the reaction H2* → 2 H* on Ru(10-15) precovered with 1.8 dmpd per nm², 1.69 nm² cell, dmpd: 2,4-dimethylpentadienyl | rev-vdW-DF2 (remark: this method missed its lab check on clean surfaces' barriers; the clean surface's cell may differ in width) | ΔΔE_TS (covered − clean, each vs. gas phase): -0.04 eV
the gas-phase ligand exchange InH2Cl + SiH4 → InH3 + SiH3Cl | PBE0-D3(BJ)//ωB97X-D3(BJ) (remark: not checked against measurements) | Δ<sub>r</sub>H(298 K): 38.5 kJ mol⁻¹
an extra Hf atom in hydrogenated amorphous silicon nitride (SiN:H) with 20% H, charge +3, Fermi level at mid-gap, mean over cells' lowest sites | HSE06 on r²SCAN geometries (remark: not checked against measurements; the glass is a bond-switching model; the guest binds to a flaw of the glass in some cells) | solution energy relative to a free Hf atom: -3.69 eV
gaseous ZnCl(dmp), name: chloro(3-dimethylaminopropyl)zinc | binary-encounter-Bethe (BEB) theory on G0W0 levels//ωB97X-D3(BJ) (remark: not checked against measurements) | total electron-impact ionization cross section Q<sub>ion</sub>(70 eV): 22.4 Å² | total electron-impact ionization cross section Q<sub>ion</sub>(100 eV): 22.1 Å² | total electron-impact ionization cross section Q<sub>ion</sub>(200 eV): 18.1 Å² | total electron-impact ionization cross section Q<sub>ion</sub>(500 eV): 11.1 Å² | total electron-impact ionization cross section Q<sub>ion</sub>(1000 eV): 6.88 Å²
Cl-doped cubic ZnS (F-43m) with 1.56% of the S sites substituted (4.0×10²⁰ cm⁻³), periodic array of neutral dopants, at the undoped r2SCAN lattice, no spin-orbit coupling | TASK on r²SCAN geometries (remark: not checked against measurements) | dopant scattering strength for electrons 0.81 eV from the band edge at scattering vector 0.51 Å⁻¹, as rms matrix element times cell volume: 120 eV Å³
gaseous InCl3(NHMe2), name: trichloro(dimethylamine)indium | binary-encounter-Bethe (BEB) theory on G0W0 levels//ωB97X-D3(BJ) (remark: not checked against measurements) | electron energy E<sub>max</sub> at peak ionization cross section: 73 eV
rock-salt AlN doped with 16.7 at.% Y (cation basis), stress-free, one quasi-random Al40Y8N48 cell | LDA (remark: the same calculation in r2SCAN+rVV10 missed its lab check) | energy relative to the wurtzite-type (B4) structure: 309.1 meV per formula unit
single Zr adatom at a close-packed step of W(110) | PBEsol (remark: the same calculation in r2SCAN+rVV10 missed its lab check on barriers) | E<sub>d</sub> on the upper terrace (hop mechanism): 0.465 eV | migration barrier along the step bottom, by hopping: 0.592 eV | hopping barrier for interlayer transport down the step, measured from the upper-edge site: 1.740 eV | Schwoebel barrier for hopping over the step edge (descent saddle less terrace saddle): 1.695 eV | push-out barrier for step descent, from the upper edge: 1.623 eV | Ehrlich-Schwoebel (ES) barrier, exchange mechanism, as descent saddle minus terrace saddle: 1.577 eV
ligand substitution in aqueous medium ([Pt(OH)<sub>4</sub>(H<sub>2</sub>O)<sub>2</sub>] + C<sub>2</sub>H<sub>7</sub>NO ⇄ [Pt(C<sub>2</sub>H<sub>6</sub>NO)(OH)<sub>3</sub>(H<sub>2</sub>O)] + 2 H<sub>2</sub>O), ligand, in any protonation state: ethanolamine | DLPNO-CCSD(T)/CBS//B3LYP-D4 plus ωB97M-V/SMD solvation with no outer waters (remark: not checked against measurements, and ωB97M-V/SMD's mean absolute error on binding constants is 9.3 log units) | log K value for the reaction at 25 °C: 18.2
HfZrO<sub>4</sub> (HZO) (Pc), complex formed by titanium on the hafnium site and yttrium on the zirconium site, polar orthorhombic phase, Hf and Zr in alternate (001) planes, charge 0, spin 1/2, about C1 symmetry, nucleus: Zr with 7 O at 1.98 to 2.29 Å, 3.15 Å from the atom with the most spin | HSE06 (remark: hardly checked against measurements for such a metal; a lower, rearranged state exists; the isotropic part is numerically unsure by about 3 MHz; the isotropic part lacks core polarization) | smallest-magnitude principal value of the ⁹¹Zr hyperfine tensor: 3.29 MHz | ⁹¹Zr hyperfine interaction tensor eigenvalue of second-largest magnitude: 3.87 MHz | A(⁹¹Zr) principal value (largest in magnitude): 4.14 MHz
Ta<sub>2</sub>N (ditantalum nitride) (P-3m1), freestanding 1.47-nm-thick (0001)-oriented thin film, 9 atomic layers, both faces Ta-terminated and cut 1.26 Å above the next N layer, 300 K, current along [1-100] | RPBE on rescaled r²SCAN geometries (remark: not checked against measurements) | ballistic Landauer conductance per unit width at μ − E<sub>F</sub> = -0.2 eV: 10.5 G₀/nm | ballistic Landauer conductance per unit width at μ − E<sub>F</sub> = -0.1 eV: 9.57 G₀/nm | ballistic Landauer conductance per unit width at μ − E<sub>F</sub> = +0.1 eV: 9.21 G₀/nm | ballistic Landauer conductance per unit width at μ − E<sub>F</sub> = +0.2 eV: 11.0 G₀/nm
HfO<sub>2</sub>/SiO<sub>2</sub> on a Si(110) substrate, Si dangling bond (backed by three Si, a centre of the Pb family) with added H near the interface, 0.9 Å into the Si from interface 1, the upper (110) face of Si against SiO2 | r2SCAN (remark: one site in one model; a lower structure may be missing; the same calculation in HSE06 missed its lab check) | passivation reaction energy referenced to molecular H<sub>2</sub> (E<sub>F</sub> at Si mid-gap, negative = exothermic): -0.68 eV
SiHI2 adsorbed on Si-terminated CoSi2(111) precovered with 3.6 CO per nm², 1.12 nm² cell | optB88-vdW//rev-vdW-DF2 (remark: the same calculation in rev-vdW-DF2 missed its lab check on clean surfaces) | formation energy (gas-phase references: HI, SiH<sub>4</sub>, H<sub>2</sub>): -2.40 eV
amorphous InGaZnO_x (In/Ga/Zn molar ratio 5/1/6), O atom (bonded to 4 Zn; 3.66 Å from the defect) at interstitial H (charge -1; as a hydroxyl; nearest metals Zn at 2.5 Å, Zn at 2.6 Å, Ga at 2.7 Å, In at 2.7 Å and In at 2.8 Å) | r2SCAN (remark: such values missed their lab check; a learned potential made the glass; it may ionize in a larger cell; metals trap two of the electrons, and in HSE06 such forms are almost never as stable as charge +1; includes a lasting rearrangement of the glass) | nuclear quadrupole coupling constant C_Q of ¹⁷O: 1.49 MHz | η (EFG): 0.84
interstitial H atom close to the interface of a-Al<sub>2</sub>O<sub>3</sub> with bixbyite-type In<sub>2</sub>O<sub>3</sub>(001), 0.4 Å into the amorphous Al2O3 from interface 2, bonded to 1 O at charge +1, bonded to 1 In at charge -1, Fermi level at the VBM of bixbyite In2O3, against H2 molecules | HSE06 (remark: one site in one model; not checked against measurements) | formation energy (q = +1): -3.46 eV | formation energy (q = -1): 4.95 eV
La2O3 (P-3m1), A-type structure, in tension along [2-1-10], other stresses relaxed | r2SCAN | lateral strain in the [01-10] direction at 1% elongation: -0.6 % | lateral strain in the [01-10] direction at 2.5% elongation: -1.4 % | lateral strain in the [01-10] direction at 5% elongation: -2.6 %
wurtzite AlN (P63mc), C on N's site next to Ga on Al's site, charge 0, spin 1/2, about C1 symmetry, nucleus: Al with 3 N at 1.87 to 1.92 Å and 1 C at 1.95 Å, 1.95 Å from the atom with the most spin | DD-PBE0 on HSE06 geometries (remark: the isotropic part lacks core polarization) | ²⁷Al Fermi contact coupling A<sub>iso</sub>: -2.05 MHz | axial part b of the aluminum-27 hyperfine interaction (A∥ = A<sub>iso</sub> + 2b): 6.93 MHz
neutral aqueous hydrolysis of Ti(OH)<sub>3</sub>–OTi(OH)<sub>3</sub> (a cluster mimicking TiO<sub>2</sub>) at the Ti–O bond, no further explicit waters, etchant at 1 mol/L, hydrolysis | PBE0-D3(BJ)/SMD//B3LYP-D4 (remark: this method missed its lab check; the change with temperature is unreliable; the metal has fewer neighbors than in many solids, so may react far more easily than its film; the metal may hold too few waters; ωB97M-V's barriers on metals are below measured ones; forms with a further bridge, which can be much lower, were left out) | base-10 logarithm of the per-bond Eyring rate (s⁻¹) in neat water at 80 °C: 5.0 | base-10 logarithm of the per-bond Eyring rate (s⁻¹) in neat water at 160 °C: 5.5
non-crystalline In-Zn oxide of metal composition In:Zn = 1:2, O atom (of a hydroxyl; neighbours In at 2.17 Å (which has 5 O), In at 2.33 Å (6 O), In at 2.34 Å (5 O); H at 0.970 Å; 0.97 Å from the defect) at interstitial H (charge +1; as a hydroxyl; nearest metals In at 2.5 Å, In at 2.5 Å, In at 2.6 Å, In at 2.7 Å and In at 3.5 Å), 1 eV broadening, energy scale calibrated to ZnO's measured peak | r²SCAN with a full core hole (remark: not checked against measurements; a learned potential made the glass; includes a lasting rearrangement of the glass) | σ<sub>peak</sub> (O K-edge absorption, 1st of 2 peaks): 1.18 Mb | σ<sub>peak</sub> (O K-edge, 2nd of 2 peaks): 0.79 Mb
θ-aluminum oxide (C2/m), tantalum interstitial migration, path: the lowest for long-range travel along one line, charge +2 | HSE06 (remark: not checked against measurements) | E<sub>m</sub>: 1.85 eV
TiB<sub>2</sub> (titanium diboride) (P6/mmm), indium interstitial migration | RPBE on r²SCAN geometries (remark: not checked against measurements; may not be converged with the cell's size) | solution energy at the highest saddle point, relative to bulk In: 16.82 eV
otherwise H-terminated Si(001)-2×1, band of the bend of H bonded to two Si (mixed with the bend of SiH bonded to two Si; the higher in wavenumber of 2 such; one mode per cell) at the reacting site after the step Cl* + H* → HCl(g) (with both atoms from the first of two neighbouring top atoms that aren't dimerised (SiH-Cl and SiH-H); each site atom also has an outer H), 2.4 nm² cell | PBEsol (remark: not checked against measurements; the product may have lower forms) | IR intensity per cell from the dynamic dipole normal to the surface: 0.1 km/mol
α-cristobalite SiO<sub>2</sub>(101) surface with 4.9 single silanol groups per nm², band of the rock of CH3 bonded to N (mixed with the antisymmetric N-C stretch of CH3 bonded to N; the 3rd highest in wavenumber of 3 such; one mode per cell) at the reacting site after the step Zn-O-H* + Hf(NMe2)4 → Zn-O-Hf(NMe2)3* + HNMe2 (earlier: ZnMe2 binds at O-H and loses Me as CH4, then H2O replaces the grafted group's Me with OH, releasing CH4), 1.6 nm² cell | r²SCAN+rVV10 (remark: such values missed their lab check in r2SCAN+rVV10; the product may have lower forms) | ν̃_harm: 1064 cm⁻¹ | harmonic band position after H → D exchange: 828 cm⁻¹
amorphous SnO<sub>2</sub> network, reaction Sn-O + CH3OH → Sn-OCH3 + H-O of one molecule with one Sn-O bond, at one 2.13 Å bond picked as typical, with the attacked Sn bonded to 6 O, and the leaving O to 3 Sn at angles of 99° and 105° to the bond | r²SCAN+rVV10 (remark: this method missed its lab check on reaction energies; a learned potential made the glass; other bonds change too; the search is unsure in glasses with a metal; the molecule falls apart with no barrier; the attacked bond doesn't fully break; includes a lasting rearrangement of the glass) | E(product) − E(empty glass) − E(free molecule): 1.77 eV